thermal-mode ALD Ru on Ru(10-15) (precursor: Ru(Me-amd)2(CO)2, co-reactant: HCOOH) (doses: 10 Pa for 2 s then 100 Pa for 10 s, with 5 s purges, Me-amd: N,N'-dimethylacetamidinate) was studied in a mean-field microkinetic model on rev-vdW-DF2 (worse than guessing on published processes) (remark: this model missed its lab check; every site acts as a step edge in the model; the precursor already loosens a ligand as it lands; the model has no sink for the precursor's carbon, so any that stays limits growth; by-products leave only because the model's crowding weakens their binding; self-limited growth; growth that counts as self-limited may still rise with the dose), where its net Ru loading per cycle at T = 200 °C equals 1.8 atoms/nm², its net Ru loading per cycle at T = 300 °C equals 14 atoms/nm² and its net Ru loading per cycle at T = 400 °C equals 9.9 atoms/nm².